Computed values

According to DFT-HSE06, Ge2PtSe2S4 (Cm, monoclinic) has a computed band gap of 1.19 eV.
According to DD-RSH-CAM, Na2HgSnSeS3 (P1, triclinic) has a computed band gap of 3.10 eV.
According to DFT-HSE06, Rh3CoGa2 (P2/m) has a computed band gap of 0.00 eV.
According to DFT-HSE06, Cd2SnPbBi4 (I-4, tetragonal) has a computed band gap of 0.00 eV.
At the DFT-r2SCAN level, Al3InPAsSb2 (Cm) shows a computed band gap of 0.40 eV.
At the HSE12 level, TaWRu (Amm2, orthorhombic) shows a computed band gap of 0.00 eV.
At the DFT-HSE06 level, Cd3In3P3SeS2 (Cm, monoclinic) shows a computed band gap of 1.47 eV.
According to HSEsol+SOC, Pt3Zn (Cmmm, orthorhombic) has a computed band gap of 0.00 eV.
At the WC level, Ga2O (P6_3mc, hexagonal) shows a computed band gap of 0.00 eV.
According to DFT-r2SCAN, HfCr2SiC4 (P3m1, trigonal) has a computed band gap of 0.00 eV.
At the DFT-HSE06 level, Sc4In2C (I4/mmm, tetragonal) (at the lattice parameters of Sc4In2O) shows a computed band gap of 0.00 eV.
At the DFT-HSE06 level, Ga3NPAs (P3m1) shows a computed band gap of 0.00 eV.
According to rMGGAC, SrHOBr (P63mc) has a computed band gap of 5.78 eV.
At the TM level, Sr3VPO8 (R3m, rhombohedral) shows a computed band gap of 3.91 eV.
According to DFT-r2SCAN, ordered Hg0.75Zn0.25S0.5Te0.5 (Amm2, orthorhombic) has a computed band gap of 0.00 eV.
At the DFT-PBEsol level, K2NaNbO4 (I-4, tetragonal) shows a computed band gap of 3.92 eV.
At the DFT-PBEsol level, ordered Sc0.25Al0.75N (P3m1, trigonal) shows a computed band gap of 3.02 eV.
According to PBEsol+D3(BJ), CuGaI4 (I-4, tetragonal) (pressure: 1.5 GPa) has a computed band gap of 1.14 eV.
At the DFT-HSE06 level, Y3IrNi2Al3 (P-62m, hexagonal) (at the lattice parameters of Y3IrPd2Al3) shows a computed band gap of 0.00 eV.
According to vdW-DF-C09, Cd2HgZn3Se6 (P3m1) (on the lattice of Cd2HgZn3S6) has a computed band gap of 0.74 eV.
According to rSCAN, Rb3ClBr2 (P-3m1, trigonal) has a computed band gap of 4.91 eV.
At the HISS level, rocksalt ScP shows a computed band gap of 0.00 eV. In experiments on ScP (Fm-3m), the band gap is 1.1 eV (p to d gap).
According to DFT-HSE06, ZrGaTl2 (I4/mmm, tetragonal) has a computed band gap of 0.00 eV.
At the DFT-HSE06 level, Ca3Sr3As4P2 (P-62m, hexagonal) (at the lattice parameters of Ba3Sr3As4P2) shows a computed band gap of 0.30 eV.
At the DFT-HSE06 level, MgZr3N (Pmmm) (-3.6% uniaxial strain along [100]) shows a computed band gap of 0.00 eV.
At the DFT-HSE06 level, CsRbHgGeSe4 (I-4, tetragonal) shows a computed band gap of 1.89 eV.
At the DFT-HSE06 level, ZrS (P4/nmm, tetragonal) ((001) biaxial strain, ε = -1%) shows a computed band gap of 0.00 eV. Experiment gives unstrained ZrS (NaCl type, Fm-3m) a band gap of 0 eV (a metal, no gap).
According to DFT-HSE06, ordered In0.5Ga0.25Al0.25P0.75Sb0.25 (Cm, monoclinic) ((001) biaxial strain, ε = +2%) has a computed band gap of 0.96 eV.
At the DFT-PBEsol level, ordered In0.25Ga0.5Al0.25P (I-42m, tetragonal) shows a computed band gap of 1.44 eV.
At the DFT-r2SCAN level, InB3As4 (P-4m2, tetragonal) shows a computed band gap of 0.26 eV.
According to DFT-HSE06, LaInTe2 (R3m) (+2% uniaxial strain along [11-20], other dimensions held) has a computed band gap of 1.08 eV.
At the HSEsol level, Ba6Co2NiGe3 (Cm, monoclinic) shows a computed band gap of 0.00 eV.